DFT results

Within hybrid DFT (HSE06), the complex formed by substitutional carbon on the oxygen site and a hydrogen interstitial in HfO₂ (Pca2₁) (charge 0, spin 1/2, on the O site with 3 Hf at a mean 2.10 Å, about C1 symmetry, nucleus: Hf with 6 O at 2.04 to 2.22 Å, 1 C at 2.29 Å and 1 H at 2.47 Å, 2.29 Å from the atom with the most spin) (remark: this charge is never the stable one; the electron may be partly the host's own; the isotropic part lacks core polarization) is found to have a smallest-magnitude principal value of the ¹⁷⁷Hf hyperfine tensor of 99.8 MHz, a ¹⁷⁷Hf A-tensor eigenvalue of intermediate magnitude of 101 MHz and a principal component of A(¹⁷⁷Hf) with the largest absolute value of 144 MHz.